Computed values

According to DFT-HSE06, C30H22Fe2N4O4 in P-1 has a calculated band-gap energy of 4.7 eV.
According to r²SCAN+U, YVF5 in C2/c has a mean net atomic charge of Y from Bader analysis of 2.41 e, a mean net atomic charge of V from Bader analysis of 1.64 e and a mean net atomic charge of F from Bader analysis of -0.81 e.
According to DFT-r2SCAN, TiVInC in P-6m2 has a net magnetization of 0.0 μ_B/atom.
At the DFT-r2SCAN level, CuF2 (copper(II) fluoride) in C2/m shows a m_h* along b of 3.0 mₑ, a hole effective mass at 3° from the c axis of 4.6 mₑ and a hole effective mass at 3° from the normal to the bc plane of 36 mₑ.
At the DFT-r2SCAN level, CuMg3O4 in Cmmm shows a hole effective mass along the a axis of 0.82 mₑ and a hole effective mass along the c axis of 2.5 mₑ.
According to DFT-r2SCAN, Ag2AuZn5 in I4/mmm has an unscreened Drude plasma frequency ħω_p of 8.80 eV, a minimum unscreened ħω_p over polarizations of 8.58 eV, an energy of the lowest plasmon mode of 10.67 eV, a plasmonic figure of merit −ε′/ε″ at 633 nm of 0.96, a total solar absorptance of an opaque surface of 21 % and a T_vis of a 10 nm film of 23 %.
According to DFT-r2SCAN, Y4GaGeN in Cmcm has an abs(C_Q) for Ge of 27.2 MHz, a max. NQR freq. (Ge) of 4.53 MHz, a principal component of the electric field gradient at the nitrogen site of 3.97 ×10²¹ V/m², an electric field gradient asymmetry η at the nitrogen nucleus of 0.00, an abs(C_Q) for N of 1.96 MHz and a max. NQR freq. (N) of 1.47 MHz.
At the DFT-HSE06 level, delafossite TlYbSe2 shows a calculated band-gap energy of 0.6 eV.